Computed values

Task: estimate the DFT-PBEsol result for PtCo2 in Fd-3m (spins up-up-down-down) (remark: doubtful).
Answer: total energy relative to the calculation initialised with parallel magnetic moments 225.2 meV per Co atom

Q: What does DFT-r2SCAN give for Pt2CoAl3 in P4/mmm?
A: The volume is 13 A^3/atom.

Q: What does DFT-HSE06 give for BaPuO3 in Pm-3m?
A: The net magnetization is 0.8 μB per atom.

Task: estimate the DFT-PBEsol result for HfTiRu3 in P4mm.
Answer: electronic DOS in a window of about ±0.2 eV centered on the Fermi energy 1.149 states/eV per atom

Q: What does DFT-PBEsol give for Sc5SnS4 in I4/m?
A: The theoretical bandgap is 0.0 eV.

Q: What does DFT-PBEsol give for CoIrNi2Cu2 in C2/m?
A: The ρ is 11.98 g/cm^3, the mean nearest-neighbor separation is 2.470 Å, the length of lattice vector a is 10.95 Å, the unit-cell parameter b is 2.547 Å, the cell length c is 5.061 Å and the conventional unit-cell parameter β is 103.2 degrees.

Task: estimate the DFT-r2SCAN result for Al6PSb5 in Pmmm (at 3 GPa).
Answer: electronic DOS in a window of about ±0.4 eV centered on the Fermi energy 0.436 states/eV per atom

Task: estimate the DFT-PBEsol result for Ag3CuY4Te8 in P-4 (on the lattice of Ag3CuIn4Te8).
Answer: m_e* 1.05 m_0

Task: estimate the DFT-r2SCAN result for CoGeF4 in C2/c (at 3 GPa).
Answer: volume 12 A^3/atom

Q: What does MACE-MPA-0 (machine-learned potential) give for Hf6Ga2B in P4/mmm?
A: The lowest Γ-point phonon frequency excluding acoustic modes (imaginary reported as negative) is 52.09 cm⁻¹.

Q: What does DFT-PBEsol give for RuNi5Si6 in Pmm2?
A: The theoretical bandgap is 0.0 eV.

Q: What does DFT-r2SCAN give for CdHgSTe in P3m1?
A: The lowest Γ-point phonon frequency excluding acoustic modes (imaginary reported as negative) is 24.56 cm⁻¹.